Al12 Nb1 Ta1 Ti2 in Pmmm, no. 47, -2% uniaxial strain along [100]
functional: SevenNet-l3i5 (machine-learned potential)
strain energy per atom: 0.828 meV per atom
longitudinal stress in uniaxial tension (+) or compression (−): -0.805 GPa

As1 O6 Pb1 Sb1 in P312, no. 149, +2.4% biaxial strain in the (0001) plane
functional: DFT (PBEsol)
strain energy per atom: 13.83 meV per atom
average in-plane stress (tensile positive): 6.681 GPa

indium(III) antimonide, +1.6% uniaxial strain along [111], other dimensions held
functional: RPBE
strain energy per atom: 1.823 meV per atom
longitudinal stress in uniaxial tension (+) or compression (−): 0.995 GPa

Al1 Cu2 O4 Sc1 in C2/m, no. 12, +1% biaxial strain in the (001) plane
functional: SevenNet-l3i5 (machine-learned potential)
strain energy per atom: 2.052 meV per atom
average in-plane stress (tensile positive): 2.824 GPa

cooperite (platinum monosulfide), +3% biaxial strain in the (100) plane
functional: DFT (PBEsol)
strain energy per atom: 29.28 meV per atom
average in-plane stress (tensile positive): 8.167 GPa

ScInB2O6 in R-3, +1.2% uniaxial strain along [1-100]
functional: PET-MAD-S 1.6 (machine-learned potential)
strain energy per atom: 1.042 meV per atom
longitudinal stress in uniaxial tension (+) or compression (−): 2.743 GPa

Ag1 Pt1 in P6̄m2, no. 187, +0.75% uniaxial strain along [0001]
functional: EAM (force field)
strain energy per atom: 0.574 meV per atom
longitudinal stress in uniaxial tension (+) or compression (−): 1.562 GPa

Na3SbS4 in I-43m, -2% uniaxial strain along [111]
functional: rev-vdW-DF2
remark: doubtful: the differences between the cells may be largely numerical noise or rounding
strain energy per atom: -0.116 meV per atom
longitudinal stress in uniaxial tension (+) or compression (−): -0.387 GPa

tantala in Cm, no. 8, -1.6% uniaxial strain along [001]
functional: SevenNet-0 (machine-learned potential)
strain energy per atom: 2.564 meV per atom
longitudinal stress in uniaxial tension (+) or compression (−): -3.846 GPa

Al1 Au1 Se2, 2D slab, +3% biaxial strain in its plane
functional: rSCAN
strain energy per atom: 12.16 meV per atom
average in-plane stress (tensile positive): 1.433 N/m

C12 Li1 in P6/mmm, no. 191, +2.4% uniaxial strain along [1-100]
functional: r2SCAN meta-GGA
remark: doubtful: it includes the strain energy of another functional's geometry
strain energy per atom: 16.50 meV per atom

AlVRe2 in F-43m, +1.5% uniaxial strain along [001]
functional: DFT (PBE)
remark: doubtful: it includes the strain energy of another functional's geometry
strain energy per atom: -0.340 meV per atom

LaLuO3 in P3m1, -2% biaxial strain in the (0001) plane
functional: DFT (PBEsol)
strain energy per atom: 10.44 meV per atom
average in-plane stress (tensile positive): -5.862 GPa

4H-SiC in P63mc, -1.6% biaxial strain in the (0001) plane
functional: SevenNet-0 (machine-learned potential)
strain energy per atom: 8.498 meV per atom
average in-plane stress (tensile positive): -8.373 GPa

lithium zinc phosphate in I4̄, no. 82, +2% uniaxial strain along [001], other dimensions held
functional: PET-OMat-S (machine-learned potential)
strain energy per atom: 1.329 meV per atom
longitudinal stress in uniaxial tension (+) or compression (−): 1.739 GPa

calcium sulphate in F4̄3m, no. 216, +1% uniaxial strain along [001], other dimensions held
functional: DFT (PBE)
strain energy per atom: 0.409 meV per atom
longitudinal stress in uniaxial tension (+) or compression (−): 0.489 GPa

Co6 Ta1 W1 in P6̄m2, no. 187, -3% uniaxial strain along [0001], other dimensions held
functional: PET-OMat-S (machine-learned potential)
strain energy per atom: 16.02 meV per atom
longitudinal stress in uniaxial tension (+) or compression (−): -15.16 GPa

Co3NiSi8 in Cmmm, -4.5% biaxial strain in the (001) plane, other dimensions held
functional: MACE-MPA-0 (machine-learned potential)
strain energy per atom: 84.09 meV per atom
average in-plane stress (tensile positive): -24.84 GPa

Bi5 Sb3 in R3m, no. 160, -1.6% uniaxial strain along [11-20]
functional: PET-OMAD-S (machine-learned potential)
strain energy per atom: 1.274 meV per atom
longitudinal stress in uniaxial tension (+) or compression (−): -0.734 GPa

Cd1 Hg5 Te6 in C2, no. 5, +3% biaxial strain in the (001) plane
functional: DFT-LDA
strain energy per atom: 11.37 meV per atom
average in-plane stress (tensile positive): 1.979 GPa

Mo1 Se1 Te1 in R3m, no. 160, -1% biaxial strain in the (0001) plane
functional: DFT-LDA
strain energy per atom: 2.747 meV per atom
average in-plane stress (tensile positive): -1.957 GPa

Ge1 Si10 Sn1 in Cm, no. 8, -1% biaxial strain in the (100) plane
functional: MACE-MPA-0 (machine-learned potential)
strain energy per atom: 2.447 meV per atom
average in-plane stress (tensile positive): -1.793 GPa

pyrochlore cadmium pyrotantalate, +2.25% shear strain between [001] and [110]
functional: DFT (PBEsol)
strain energy per atom: 1.853 meV per atom
shear stress: 2.073 GPa

MgCdSSe in Pmm2, +1% uniaxial strain along [010], other dimensions held
functional: DFT (PBEsol)
strain energy per atom: 0.521 meV per atom
longitudinal stress in uniaxial tension (+) or compression (−): 0.820 GPa